First-principles data

1. hydrogenated amorphous silicon carbonitride (a-SiCN:H, 39 at.% H, Si₃₆N₂₂C₂₈H₅₄ cell), reaction Si-CH3 + HCl → Si-Cl + CH4 of one molecule with one Si-CH3 bond, final state of the reaction at one representative bond, initial d(Si–C) = 1.86 Å, attacked Si bound to 2 N + 2 C, leaving C to 3 H + 1 Si, initial angles to the bond at C = 110°, 110°, 113°: r²SCAN+rVV10 (remark: the glass is a bond-switching model) Bader charge on the attacked Si atom 2.98 e, Bader charge on the Cl atom of the molecule -0.79 e
2. porous organosilicate glass (SiCOH) with two methyl groups to three Si (modelled as Si27C18O45H54), reaction Si-O + HCl → Si-Cl + H-O of one molecule with one Si-O bond, at one 1.64 Å bond picked for a low transition state, with the attacked Si bonded to 3 O and 1 C, and the leaving O to 2 Si at an angle of 133° to the bond, at the transition state: r²SCAN+rVV10 (remark: the glass is a bond-switching model; a higher saddle may lie on the way) Bader charge on the attacked Si atom 3.07 e, net atomic charge of the leaving O from Bader analysis -1.56 e, Bader charge on the Cl atom of the molecule -0.75 e, transferred-H Bader charge 0.68 e